Calculations on the (001) surface of NbMo2 (space group I4/mmm) (9.5 Å film) with DFT (r2SCAN) yield a vacuum work function of 3.81 eV.